DFT results

r2SCAN meta-GGA run on Ta2Nb4C3 (#164) finished: density = 10.13 g/cm³, mean distance to the nearest neighbour = 2.193 Å, lattice constant a = 3.126 Å, lattice constant c = 14.91 Å, mean distance from the Ta site to its 3 nearest neighbours = 2.187 Å
DFT (PBEsol) run on Ni7Ag (#225) finished: formation energy = 0.15 eV per atom
rev-vdW-DF2 run on YCoC (#131) finished: net magnetic moment = 0.10 μB per atom
DFT (PBEsol) run on WMoCrC3 (P-6) finished: volume = 9.6 Å³ per atom
r2SCAN+D3(BJ) run on CaCu2Al (#166) finished: density of states within about 0.2 eV of the Fermi level = 0.395 states/eV per atom, mean Fermi velocity = 7.993 10⁵ m/s
r2SCAN meta-GGA run on ordered Sn0.5Ge1.5C (#156), (0001) biaxial strain, ε = +0.8% finished: lowest optical phonon at the zone centre (negative if imaginary) = 71.78 cm⁻¹
DFT (PBEsol) run on SrCaNI (#186) finished: volume = 24.1 Å³ per atom
DFT (PBEsol) run on Ti2N (#162) (remark: without LO-TO splitting) finished: highest zone-center phonon frequency = 605 cm⁻¹
r2SCAN-L run on FeCd2Ag (#123), (001) biaxial strain, ε = +1% finished: density of states within about 0.2 eV of the Fermi level = 0.539 states/eV per atom, mean Fermi velocity = 5.433 10⁵ m/s, spin polarisation near the Fermi level = -41.23 %, largest spin moment on one atom = 2.787 μB, mean in-plane stress, positive in tension = 0.730 GPa
SevenNet-l3i5 (machine-learned potential) run on Pd4AgAu3 (#166) finished: elastic constant C44 = 37.00 GPa, highest zone-centre vibration of the computed cell = 166.7 cm⁻¹, energy of mixing from PdAg and PdAu in the R-3m structure = -14.79 meV/atom, Poisson's ratio (Hill average) = 0.377, longitudinal speed of sound in a polycrystal = 3.791 km/s, transverse speed of sound in a polycrystal = 1.682 km/s
PET-OMAD-S (machine-learned potential) run on ZnSiO3 (#155) finished: shear modulus (Hill average) = 86.34 GPa, Young's modulus (Hill average) = 229.5 GPa, elastic constant C11 = 357.8 GPa, elastic constant C12 = 213.0 GPa, elastic constant C13 = 112.3 GPa, elastic constant C33 = 427.7 GPa
PET-OMAD-S (machine-learned potential) run on ordered Ta0.75Nb0.25 (#225) (remark: without LO-TO splitting) finished: highest zone-center phonon frequency = 183 cm⁻¹
r2SCAN meta-GGA run on Y2Zr3Zn2 (#160) finished: formation energy = -0.18 eV per atom
PBE0 run on SrIn2O4 (Pnma), -0.8% biaxial strain in the (001) plane finished: computed band gap = 4.28 eV [measured: unstrained SrIn2O4 (tunnel structure, Pnma): band gap 3.6 eV]
Stillinger-Weber (force field) run on Zn6SeTe5 (Pmm2) finished: lowest optical phonon at the zone centre (negative if imaginary) = 43.44 cm⁻¹
DFT (PBEsol) run on BaHfSiO5 (#15) finished: volume = 14.1 Å³ per atom